HfNbC2 (R-3m)
functional: PBEsol
density: 10.61 g/cm^3
decomposition energy ΔE_d (compound minus competing phases): -6 meV atom⁻¹
total density of states (TDOS) at E_F: 0.31 per eV per atom

Ca9Pb3O2 (P-3m1)
functional: the study of doping limits (r2SCAN, against HSE06's band edges)
n-type doping limit below the conduction band minimum: -0.16 eV
lowest Fermi level attainable by p-type doping, referenced to the VBM: -0.41 eV

TaW (Cmmm)
functional: r²SCAN
magnetic moment per atom: 0.00 Bohr magnetons per atom

triclinic Pb16PtZr12Ti3O48 (P1)
functional: r²SCAN
G: 56 GPa
modulus of elasticity: 138 GPa